Calculated properties

substitutional Mg on an Al site near the amorphous Al2O3/amorphous InGa3Zn2O8 interface, 0.0 Å into the amorphous InGa3Zn2O8 from interface 1, at a site bonded to 5 O | TASK (remark: one site in one model; shallow levels aren't counted) | stable charge q between the valence and conduction band edges of a-InGa3Zn2O8: -1 e
substitutional Hf on an Ga site near the amorphous HfO2/amorphous InGa3Zn2O8 interface, 0.7 Å into the amorphous InGa3Zn2O8 from interface 2, at a site bonded to 4 O | r2SCAN (remark: one site in one model; shallow levels aren't counted) | stable charge q between the valence and conduction band edges of a-InGa3Zn2O8: 1 e